Calculated properties

r²SCAN run on amorphous InGaZnO_x (In/Ga/Zn molar ratio 1/3/2), Ga atom (neighbours O at 1.82, 1.84 and 1.86 Å; nearest metal Ga at 3.04 Å; 1.7 Å from the defect) at an O vacancy (charge +1; the missing O was bonded to 3 Ga; nearest metals Ga at 1.7 Å, Ga at 1.8 Å, Ga at 1.9 Å, Zn at 3.5 Å and Zn at 3.5 Å) (remark: not checked against measurements; a learned potential made the glass; this method's Ga and In couplings were 30 to 70% too small in two measured radicals; the isotropic part lacks core polarization; this form is never the stable one in HSE06) finished: a_iso for ⁶⁹Ga = 579 MHz, gallium-69 principal hyperfine value of least magnitude = 542 MHz, ⁶⁹Ga hyperfine principal value (intermediate in magnitude) = 546 MHz, largest-magnitude principal value of the ⁶⁹Ga hyperfine tensor = 649 MHz
HSE06 on r2SCAN geometries run on a-InGaO (In:Ga = 1:5), Ga atom (neighbours O at 1.88, 1.89, 1.89, 1.93 and 2.06 Å; nearest metal Ga at 2.97 Å; 4.84 Å from the defect) at an O vacancy (charge +1; the missing O was bonded to 3 Ga; nearest metals Ga at 1.8 Å, Ga at 2.2 Å, Ga at 2.4 Å, Ga at 3.4 Å and Ga at 3.5 Å) (remark: not checked against measurements; a learned potential made the glass; this method's Ga and In couplings were 30 to 70% too small in two measured radicals; the isotropic part lacks core polarization; this form is never the stable one in HSE06) finished: a_iso for ⁶⁹Ga = 16.3 MHz, gallium-69 principal hyperfine value of least magnitude = 14.6 MHz, ⁶⁹Ga hyperfine principal value (intermediate in magnitude) = 15.1 MHz, largest-magnitude principal value of the ⁶⁹Ga hyperfine tensor = 19.2 MHz